TeS$_{2}$ (P4$_{3}$2$_{1}$2) / PBE (remark: without LO-TO splitting) / highest optical phonon frequency at Γ: 331 cm^-1